extra O atom at an interstitial site near the amorphous SiO2/amorphous InGaZnO4 interface, 3.2 Å into the amorphous InGaZnO4 from interface 2, bonded to 2 In + 1 O at charge +1, bonded to 3 In + 1 Zn at charge -2 by HISS (remark: one site in one model; one charge is only metastable; the glass itself may hold the carrier; includes a wider rearrangement of the stack; the same calculation in HSE06 missed its lab check) -> defect level (0/-1) above EV of a-InGaZnO4 3.73 eV